KCuCoF7 in Pc / r2SCAN+U / theoretical density 3.77 g/cc / decomposition energy (negative if stable) 21 meV atom⁻¹